Calculated properties

Compound  Symmetry  System  Functional  Result
orthorhombic Y<sub>2</sub>SSe<sub>2</sub>  Immm, #71  on the lattice of Sc2SSe2  r²SCAN  mean distance to the closest neighbouring atom 2.664 Å; average distance from the Y site to its 6 nearest neighbors 2.707 Å
GaSbSe4  P-42c  on the lattice of GaPSe4  HSE06+D3  mean distance to the closest neighbouring atom 2.420 Å; average distance from the Sb site to its 4 nearest neighbors 2.475 Å
Sr2HgO3  R-3m  on the lattice of Ba2HgO3  r²SCAN  mean distance to the closest neighbouring atom 2.363 Å; average distance from the Sr site to its 6 nearest neighbors 2.726 Å
rhombohedral PdTi<sub>2</sub>Te<sub>3</sub>Se<sub>3</sub>  R3, #146  on the lattice of PdPt2Te3Se3  r2SCAN+rVV10  mean distance to the closest neighbouring atom 2.574 Å; average distance from the Ti site to its 6 nearest neighbors 2.653 Å
zinc-blende SiGe  -  +3% shear strain between [001] and [110]  r²SCAN  mean distance to the closest neighbouring atom 2.384 Å; shortest Si–neighbor distance in the first coordination shell 2.384 Å; maximum first-shell bond length around silicon 2.418 Å
tetragonal Fr<sub>2</sub>AsCl<sub>5</sub>  I4mm, #107  +1.5% biaxial strain in the (001) plane, other dimensions held  r²SCAN  mean distance to the closest neighbouring atom 2.735 Å; shortest Cl–neighbor distance in the first coordination shell 2.211 Å; maximum first-shell bond length around chlorine 2.509 Å
K2CdSiSe4  I-42m  on the lattice of K2CdSiTe4  HSE06  mean distance to the closest neighbouring atom 2.703 Å; average distance from the Se site to its 2 nearest neighbors 2.553 Å
tetragonal TiLaSiGe<sub>2</sub>  I-4m2, #119  on the lattice of LaTiAlGe2  r²SCAN  mean distance to the closest neighbouring atom 2.754 Å; average distance from the Si site to its 8 nearest neighbors 2.785 Å
MgZn4S3Se2  R3m  on the lattice of CdZn4S3Se2  r²SCAN  mean distance to the closest neighbouring atom 2.399 Å; average distance from the Mg site to its 4 nearest neighbors 2.497 Å
trigonal GaIn<sub>2</sub>TeSe<sub>2</sub>  P3m1, #156  +1.6% uniaxial strain along [11-20], other dimensions held  r2SCAN+D3(BJ)  mean distance to the closest neighbouring atom 2.636 Å; shortest In–neighbor distance in the first coordination shell 2.602 Å; maximum first-shell bond length around indium 2.792 Å
rhombohedral Ge<sub>2</sub>SeTe  R3m, #160  +3% biaxial strain in the (0001) plane, other dimensions held  rev-vdW-DF2  mean distance to the closest neighbouring atom 2.754 Å; shortest Te–neighbor distance in the first coordination shell 2.828 Å; maximum first-shell bond length around tellurium 2.828 Å
At2Cl  C2  on the lattice of At2Br  rVV10  mean distance to the closest neighbouring atom 2.811 Å; average distance from the Cl site to its 2 nearest neighbors 2.770 Å
orthorhombic AuYSrSTe<sub>2</sub>  Cmcm, #63  on the lattice of SrLaAuSTe2  r²SCAN  mean distance to the closest neighbouring atom 2.800 Å; average distance from the Y site to its 10 nearest neighbors 3.249 Å
orthorhombic LuSi  Cmcm, #63  on the lattice of ScSi  r²SCAN  mean distance to the closest neighbouring atom 2.588 Å; average distance from the Lu site to its 7 nearest neighbors 2.827 Å
trigonal Ge<sub>3</sub>SSe<sub>5</sub>  P3m1, #156  on the lattice of Sn3SSe5  rVV10  mean distance to the closest neighbouring atom 2.696 Å; average distance from the Ge site to its 6 nearest neighbors 2.702 Å
monoclinic Ca<sub>3</sub>PCl<sub>3</sub>  Pm, #6  on the lattice of Cd3PCl3  r²SCAN  mean distance to the closest neighbouring atom 2.631 Å; average distance from the Ca site to its 4 nearest neighbors 2.656 Å
rhombohedral Al<sub>3</sub>YO<sub>6</sub>  R3, #146  +2.25% uniaxial strain along [0001], other dimensions held  r²SCAN  mean distance to the closest neighbouring atom 1.911 Å; shortest Al–neighbor distance in the first coordination shell 1.858 Å; maximum first-shell bond length around aluminum 2.009 Å
NaLiIn2Se4  I-4  on the lattice of NaLiGa2Se4  r²SCAN  mean distance to the closest neighbouring atom 2.516 Å; average distance from the In site to its 4 nearest neighbors 2.545 Å
rhombohedral GeSb<sub>2</sub>S<sub>2</sub>Te<sub>2</sub>  R3m, #160  +1.2% shear strain between [11-20] and [0001]  r2SCAN+rVV10  mean distance to the closest neighbouring atom 2.806 Å; shortest S–neighbor distance in the first coordination shell 2.686 Å; maximum first-shell bond length around sulfur 2.908 Å
monoclinic Zn<sub>2</sub>Cd<sub>2</sub>Se<sub>3</sub>Te  Pm, #6  +6.75% shear strain between [001] and [010]  HSE06  mean distance to the closest neighbouring atom 2.535 Å; shortest Zn–neighbor distance in the first coordination shell 2.466 Å; maximum first-shell bond length around zinc 2.691 Å
Ge2Si  I-4m2  +3% shear strain between [001] and [110]  r²SCAN  mean distance to the closest neighbouring atom 2.399 Å; shortest Si–neighbor distance in the first coordination shell 2.392 Å; maximum first-shell bond length around silicon 2.421 Å
Ba4Pd4Te3Se  Imm2  +3% biaxial strain in the (010) plane, other dimensions held  r²SCAN  mean distance to the closest neighbouring atom 3.013 Å; shortest Te–neighbor distance in the first coordination shell 2.783 Å; maximum first-shell bond length around tellurium 2.804 Å
orthorhombic CoIrMoW  Pmmm, #47  +2.4% biaxial strain in the (001) plane, other dimensions held  r²SCAN  mean distance to the closest neighbouring atom 2.731 Å; shortest Co–neighbor distance in the first coordination shell 2.731 Å; maximum first-shell bond length around cobalt 2.752 Å
orthorhombic Pt<sub>3</sub>GeSi<sub>2</sub>  C222, #21  on the lattice of Pt3PdSi2  PBEsol  mean distance to the closest neighbouring atom 2.449 Å; average distance from the Ge site to its 4 nearest neighbors 2.491 Å